DFT results

When LiGaSnSe4 [I-4] is calculated with vdW-DF, the calculated energy gap is 1.65 eV.